Calculated properties

Formula, System, Method, Remark, Result
formation of 2 O* from surface-bound O₂ on the (0001) facet of Ru with 1.3 Cp rings per nm² already adsorbed, surface cell area 1.59 nm², r2SCAN+rVV10//rev-vdW-DF2, the same calculation in rev-vdW-DF2 missed its lab check on clean surfaces' barriers; any barrier to entering the layer is left out, energy of the transition state relative to the gas-phase reactant -2.30 eV
reaction Mo((CH3)3CN)2(N(CH3)2)2* → Mo(CH3C(CH2)(CH3)N)((CH3)3CN)(N(CH3)2)2* + H* on Mo(110) precovered with 11.4 Si per nm², surface cell area 1.75 nm², optB88-vdW//rev-vdW-DF2, the same calculation in rev-vdW-DF2 missed its lab check on clean surfaces' barriers, "energy of the transition state relative to the gas-phase reactant -1.06 eV; energy of the transition state less that on the clean surface, both relative to the gas 2.76 eV"